Simulation summary

At the r²SCAN+rVV10 level, rhombohedral Sn3IrBO3 (space group No. 146) shows a volume of 16.7 Å³/atom. At the r²SCAN+rVV10 level, triclinic InC2N3 (space group No. 2) (remark: without LO-TO splitting) shows a highest zone-center phonon of 2290 cm-1.